{"compound": "hydroxylated m-HfO2(-111) with terminal and bridging OH coverages of 2.3 and 2.3 nm⁻²", "system": "surface Hf atom (bonded to 6 O, and to N of the adsorbate; 1.8 Å below the adsorbate-free surface's top heavy atom; one of 2 alike) beside the adsorbed product of the step O-H* + Zr(NMe2)4 → O-Zr(NMe2)3* + HNMe2, coverage 0.76 per nm²", "method": "PBEsol ΔSCF on r²SCAN+rVV10 geometries", "remark": "its lab check passed, but had no case like this; the product may have lower forms; less sure for a transition metal in a compound", "core-level Hf 4f7/2 binding-energy shift (relative to the substrate's own line) [eV]": -0.06}